Task: estimate the optB88-vdW//rev-vdW-DF2 result for SiH₃CH₃(ads) → CH₃(ads) + SiH₃(ads) on iPr-dad-precovered Ni/Si-terminated NiSi(111) (0.6 iPr-dad per nm²) (1.54 nm² cell, iPr-dad: 1,4-diisopropyl-1,4-diazabutadiene) (remark: not checked against measurements; an adsorbed state may be short-lived).
Answer: reaction energy with each species adsorbed separately -1.19 eV

Task: estimate the ωB97M-V//r2SCAN+rVV10 result for the ligand transfer F* + SiCl4 → Cl* + SiFCl3, which hands Cl to a top Zr atom (originally bonded to 5 F and 3 O; already with 1 Cl in place of as many F) on fluorinated (1̄11) facet of m-ZrO₂ carrying 18.0 F per square nanometre (in-plane supercell area: 1.33 nm2) (remark: not checked against measurements; the product has a lower form; the starting surface has a lower form; the surface is metastable, as it has a lower form).
Answer: E_rxn, isolated reactants to isolated products 1.19 eV and desorption energy of the product molecule 1.07 eV